DFT results

At the AMSET without the carriers' screening of phonons (r²SCAN's bands fitted to HSE06's, with spin-orbit coupling) level, tetragonal HgAg2SiTe4 (I-4) (temperature: 600, bands: hse06, carriers: holes, doping: 19) shows an AMSET-calculated hole mobility μh at 600 K of 24 cm2/V·s, a hole drift mobility along the second-best axis at T = 600 K from AMSET of 22 cm2/V·s, a relative contribution of polar optical phonons to hole scattering in the pure crystal at 600 K of 93 %, an intrinsic hole–polar-phonon scattering rate at 600 K of 111.7 per ps, a hole mobility at p = 10¹⁹ cm⁻³ and 600 K (AMSET) of 22 cm2/V·s and a p-type conductivity at p = 10¹⁹ cm⁻³ and 600 K (AMSET) of 36 S/cm.
At the r²SCAN, from the Fermi surface level, cubic CuTi3 (Pm-3n) shows an average plasma frequency ωp of 2.14 eV.
According to r2SCAN meta-GGA, rhombohedral Be4ZnTe4Se (R3m) (temperature: 300) has a maximum directional lattice thermal conductivity at 300 K from the Boltzmann transport equation with r2SCAN of 33.07 W/mK, an isotopically pure average lattice thermal conductivity at 300 K (r2SCAN, BTE) of 34.00 W/mK, a τ_4ph⁻¹/τ_tot⁻¹ for heat-carrying modes (r2SCAN-BTE, T = 300 K) of 9.0 %, a thermal-conductivity-weighted median phonon mean free path at 300 K from r2SCAN BTE calculations of 114.8 nm, a lattice thermal conductivity along the a axis at 300 K from the Boltzmann transport equation with r2SCAN of 33.07 W/mK and a κph(300 K) parallel to b from the Peierls–Boltzmann equation at the r²SCAN level of 33.07 W/mK.
According to r2SCAN meta-GGA, orthorhombic SrMgTe2O6 (Pnma) has an average sound velocity vm of 2.16 km/s, a fastest elastic wave speed in any crystal direction of 5.45 km/s, a minimum sound velocity over all directions of 1.41 km/s, a polycrystalline specific acoustic impedance ρv_L of 16.2 MRayl and a Cahill minimum thermal conductivity κ_min at 300 K of 0.61 W/mK.
According to HSE06 hybrid DFT, orthorhombic TiSc2BeO6 (Pnma) has a theoretical smallest direct gap of 5.20 eV.
At the r2SCAN meta-GGA level, monoclinic Mo2CaO7(100) surface (P2_1) shows a surface energy γ of 0.15 J/m^2.
According to DFT (PBEsol), Bi2O3 (P-421c) has an optical permittivity ε_opt of 6.72, a lowest Γ-point optical vibrational wavenumber of 27 cm^-1, an ω_max(Γ) with LO–TO splitting of 610 cm^-1, a width of the negative-permittivity region between 30 and 330 cm⁻¹ of 18 cm^-1 and a lowest polar transverse optical phonon frequency ωTO of 53 cm^-1.
According to r2SCAN meta-GGA, tetragonal Ga4SiTe4(110) surface (I-4) has a surface energy γ of 0.36 J/m^2.